Crystal, System, Theory, Remark, Result
cubic SrTiO3 (Pm-3m) containing 2.1×10²¹ cm⁻³ substitutional La on Sr sites (12.5% site fraction), "neutral dopants in a periodic supercell, undoped r2SCAN lattice parameters, without SOC", HSE06 on r²SCAN geometries, not checked against measurements; forms that distort the whole host were lower, "E_F − E_C (rigid-band approximation, undoped host at the same electron concentration) 0.242 eV; Fermi-level DOS of the undoped crystal in the rigid-band approximation (RBA) at the same electron density n 1.5e+22 per eV per cm³"
R3m-phase InGaZnO4 doped on the Zn site at Ge/(Ge + Zn) = 11.1 at.% (1.4×10²¹ Ge atoms/cm³), "layered Ga/Zn ordering, periodically repeated neutral impurities of C_s symmetry, r2SCAN lattice of the pure host crystal, spin-orbit coupling not included", TASK on r²SCAN geometries, not checked against measurements, E_F − E_C 1.785 eV
Zn2SnO4 (P4122) with Ce on 3.12% of the Zn sites (7.7×10²⁰ cm⁻³), "periodic array of neutral dopants, site beside 4 O, at the undoped r2SCAN lattice, no spin-orbit coupling", TASK on r²SCAN geometries, not checked against measurements; the relaxation didn't fully converge, "E_F − E_C (rigid-band approximation, undoped host at the same electron concentration) 0.888 eV; Fermi-level DOS of the undoped crystal in the rigid-band approximation (RBA) at the same electron density n 1.6e+21 per eV per cm³"
heavily doped GaSb (F-43m) with 1.56% substitution of Ga by Ge ([Ge] = 2.7×10²⁰ cm⁻³), "neutral dopants in a periodic supercell, lattice constants fixed at the undoped r2SCAN+rVV10 values, without SOC", r2SCAN, not checked against measurements, "E_F − E_C (rigid-band approximation, undoped host at the same electron concentration) 0.424 eV; Fermi-level DOS of the undoped crystal in the rigid-band approximation (RBA) at the same electron density n 1.9e+21 per eV per cm³"
Zn2SnO4 (P4122) with In on 3.12% of the Zn sites (7.7×10²⁰ cm⁻³), "periodic array of neutral dopants, site beside 6 O, at the undoped r2SCAN lattice, site symmetry 2, no spin-orbit coupling", r2SCAN, "not checked against measurements; another form is close in energy, and other methods may prefer it", E_F − E_C (undoped host with the same number of electrons in jellium) 0.969 eV
"tungsten-doped cubic-phase SrTiO3 (Pm-3m) (W on 3.7% of Ti sites, 6.2×10²⁰ W atoms per cm³)", "neutral dopants in a periodic supercell, undoped r2SCAN lattice parameters, without SOC", LAK on r²SCAN geometries, not checked against measurements, E_F − E_C 0.193 eV
R3m-phase InGaZnO4 doped on the O site at I/(I + O) = 2.78 at.% (1.4×10²¹ I atoms/cm³), "Ga and Zn in separate layers, periodic neutral dopants, site beside 1 Ga and 3 Zn, undoped r2SCAN lattice, no SOC", LAK on r²SCAN geometries, not checked against measurements, E_F − E_C (undoped host with the same number of electrons in jellium) 1.312 eV
2H-WSe2 (space group P63/mmc) with Br replacing 2.08% of the Se atoms (6.7×10²⁰ cm⁻³), "bulk layered host at its undoped r2SCAN+rVV10 lattice constants, regularly spaced neutral dopants, without spin-orbit effects", LAK on r²SCAN+rVV10 geometries, not checked against measurements, "E_F − E_C (rigid-band approximation, undoped host at the same electron concentration) 0.160 eV; Fermi-level DOS of the undoped crystal in the rigid-band approximation (RBA) at the same electron density n 6.8e+21 per eV per cm³"
GaN (P63mc) with Hf on 1.39% of the Ga sites (6.1×10²⁰ cm⁻³), "periodic array of neutral dopants, at the undoped r2SCAN lattice, no spin-orbit coupling", TASK on r²SCAN geometries, not checked against measurements, E_F − E_C 0.930 eV
InAlP2 (P-4m2) with 1.56% Te substitution for P (3.4×10²⁰ cm⁻³), "long-range-ordered alloy, regularly spaced neutral dopants, constrained to the pristine r2SCAN cell, no SO coupling", r2SCAN, not checked against measurements; the sampled k-points may miss some valleys, E_F − E_C (undoped host with the same number of electrons in jellium) 0.182 eV
crystalline GaP (F-43m) containing 6.25 Si_Ga impurities per hundred Ga sites (1.5×10²¹ cm⁻³), "neutral dopants in a periodic supercell, undoped r2SCAN lattice parameters, without SOC", TASK on r²SCAN geometries, not checked against measurements; the sampled k-points may miss some valleys, E_F − E_C (undoped host with the same number of electrons in jellium) 0.330 eV
bulk InN (P63mc) in which germanium occupies 6.25% of the indium positions (impurity density 2.0×10²¹ cm⁻³), "neutral dopants in a periodic supercell, undoped r2SCAN lattice parameters, without SOC", LAK on r²SCAN geometries, not checked against measurements, E_F − E_C (undoped host with the same number of electrons in jellium) 2.031 eV
AlAs (F-43m) with S on 1.56% of the As sites (3.4×10²⁰ cm⁻³), "periodic array of neutral dopants, at the undoped r2SCAN lattice, no spin-orbit coupling", r2SCAN, not checked against measurements, E_F − E_C 0.215 eV
heavily doped CdTe (F-43m) with 1.56% substitution of Te by Cl ([Cl] = 2.3×10²⁰ cm⁻³), "neutral dopants in a periodic supercell, lattice constants fixed at the undoped r2SCAN+rVV10 values, without SOC", r2SCAN, not checked against measurements, E_F − E_C (undoped host with the same number of electrons in jellium) 0.779 eV
crystalline GaP (F-43m) containing 6.25 S_P impurities per hundred P sites (1.5×10²¹ cm⁻³), "neutral dopants in a periodic supercell, undoped r2SCAN lattice parameters, without SOC", r2SCAN, not checked against measurements; the sampled k-points may miss some valleys, E_F − E_C 0.299 eV
crystalline GaP (F-43m) containing 6.25 Sn_Ga impurities per hundred Ga sites (1.5×10²¹ cm⁻³), "neutral dopants in a periodic supercell, undoped r2SCAN lattice parameters, without SOC", TASK on r²SCAN geometries, not checked against measurements; the sampled k-points may miss some valleys, E_F − E_C (undoped host with the same number of electrons in jellium) 0.330 eV